Computed values

| crystal | space group | case | theory | remark | N(E) within ~0.4 eV of E$_{F}$ [states/eV per atom] |
|---|---|---|---|---|---|
| monoclinic Sn$_{6}$AsTe$_{3}$S$_{2}$ | C2/m, monoclinic | Sn-site Ti ($\mathrm{Ti_{Sn}}$) (site 1 of 2), 1-in-18 replacement | HSE | doubtful | 0.151 |